Q: What does GGA-PBEsol give for the band of the O-H stretch of weakly hydrogen-bonded OH bonded to Si (the lower in wavenumber of 2 such; one mode per cell) at the reacting site before the step O-SiMe3* + HfCl4 → O-HfCl3* + SiMe3Cl (earlier: SiMe3(NMe2) binds at O-H and loses NMe2 as HNMe2) on α-cristobalite SiO<sub>2</sub>(101) surface with 4.9 single silanol groups per nm² (1.6 nm² cell) (remark: not checked against measurements; rough, from few k-points)?
A: The IR intensity per cell summed over both in-plane directions is 560 km/mol.

Task: estimate the rev-vdW-DF2 result for the band of the bend of OH bonded to two Hf (the 3rd highest in wavenumber of 6 such; one mode per cell) at the reacting site after the step O-H* + TaCl5 → O-TaCl4* + HCl on hydroxylated (-111) surface of monoclinic HfO<sub>2</sub> with 2.3 terminal OH/nm² and 2.3 bridging OH/nm² (1.3 nm² cell) (remark: not checked against measurements; the product may have lower forms).
Answer: IR intensity per cell from the dynamic dipole normal to the surface 12 km/mol

Task: estimate the r²SCAN+rVV10 result for the band of the rock of GeH3 bonded to Si (mixed with the motion of the slab's own bonds; 4 modes per cell) at the reacting site after the step Ge2H6(g) → GeH3* + GeH3* (at two top atoms that face each other across a trough (bare Si and bare Si)) on H-terminated Si(110) (apart from the reaction site) (1.3 nm² cell) (remark: not checked against measurements; the product may have lower forms; less sure, as it couples to atoms that were held).
Answer: IR intensity per cell from the dynamic dipole normal to the surface 1.6 km/mol

Q: What does rev-vdW-DF2 give for the band of the O-H stretch of OH bonded to Ga and In (2 modes per cell) at the reacting site before the step O-H* + O-AlCl2* → (O)2AlCl* + HCl (earlier: AlCl3 monomer binds at O-H and loses Cl as HCl) on amorphous InGaZnO<sub>4</sub> with a surface OH density of 6.9 nm⁻² (1.2 nm² cell) (remark: not checked against measurements; one small patch, and a learned potential made the glass; other bonds also changed, which the equation doesn't show)?
A: The IR intensity per cell from the dynamic dipole normal to the surface is 34 km/mol.

Task: estimate the r²SCAN+rVV10 result for the band of the wag of CH2 bonded to C and three Ru (2 modes per cell) at the reacting site after the step ZnEt* → Zn* + Et* (earlier: ZnEt2 dissociates at its bond to Et) on bare (0001)-oriented Ru (1.0 nm² cell) (remark: not checked against measurements; the product may have lower forms).
Answer: IR intensity per cell from the dynamic dipole normal to the surface 1.1 km/mol

Q: What does rev-vdW-DF2 give for the band of the bend of NH bonded to Hf and Si (one mode per cell) at the reacting site before the step N-Hf(NH2)(NEtMe)2* + NH3 → N-Hf(NH2)2(NEtMe)* + HNEtMe (earlier: Hf(NEtMe)4 binds at N-H and loses NEtMe as HNEtMe, then NH3 replaces the grafted group's NEtMe with NH2, releasing HNEtMe) on β-Si3N4(0001) with 6.0 NH2 and 6.0 NH per nm² (1.5 nm² cell) (remark: not checked against measurements)?
A: The IR intensity per cell from the dynamic dipole normal to the surface is 110 km/mol.

Q: What does r²SCAN+rVV10 give for the band of the antisymmetric Ti-O stretch of OH bonded to three Ti (8 modes per cell) on TiN(111) with a full layer of O on the sites of the next N layer and H on one O in three (0.9 nm² cell) (remark: not checked against measurements; an idealized termination)?
A: The IR intensity per cell from the dynamic dipole normal to the surface is 0.0 km/mol.

Task: estimate the GGA-PBEsol result for the band of the skeletal bend at Mo bonded to Cl, two O and S (one mode per cell) at the reacting site after the step S-H* + MoO2Cl2 → S-MoO2Cl* + HCl on (110) face of zinc-blende ZnS covered with one H<sub>2</sub>S per outermost zinc atom, with one in three molecules dissociated into SH and H (1.2 nm² cell) (remark: not checked against measurements; the product may have lower forms; rough, from few k-points).
Answer: IR intensity per cell summed over both in-plane directions 1.5 km/mol

Task: estimate the rev-vdW-DF2 result for the band of the bend of OH bonded to two Al (the 2nd highest in wavenumber of 3 such; one mode per cell) at the reacting site after the step O-H* + SiPh(OMe)3 → O-SiPh(OMe)2* + MeOH on hydroxylated α-Al<sub>2</sub>O<sub>3</sub>(0001) (15.3 bridging OH/nm²) (1.4 nm² cell) (remark: not checked against measurements; the product may have lower forms).
Answer: IR intensity per cell from the dynamic dipole normal to the surface 25 km/mol

Task: estimate the rev-vdW-DF2 result for the band of the C-C stretch of CH3 bonded to C (mixed with the N-C stretch of CH2 bonded to C and N; rock of CH3 bonded to C; the lower in wavenumber of 2 such; 3 modes per cell) at the reacting site after the step N-H* + Hf(NEtMe)4 → N-Hf(NEtMe)3* + HNEtMe on AlN(10-10), with one NH2 on each top Al and one H on each top N (0.9 nm² cell) (remark: not checked against measurements; the product may have lower forms).
Answer: IR intensity per cell from the dynamic dipole normal to the surface 0.4 km/mol